Computed values

| formula | theory | remark | intralayer hop rate per path on the terrace, 25 °C [s⁻¹] | intralayer hop rate per path on the terrace, 100 °C [s⁻¹] | intralayer hop rate per path on the terrace, 250 °C [s⁻¹] | intralayer hop rate per path on the terrace, 400 °C [s⁻¹] |
|---|---|---|---|---|---|---|
| individual Ag adatom at the Cu(111) B-step with triangular microfacets | transition-state theory on r2SCAN+rVV10 | this method missed its lab check on barriers; only a scale, as the barrier is under 3 kT | 2.6e+11 | 3.5e+11 | 5e+11 | 6.1e+11 |
| isolated Ru adatom on Ir(111) at an A step (square microfacet) | transition-state theory on RPBE with r2SCAN+rVV10's prefactor | the same calculation in r2SCAN+rVV10 missed its lab check on barriers; functionals disagree on its spin | 2.9e+07 | 2.8e+08 | 3.7e+09 | 1.6e+10 |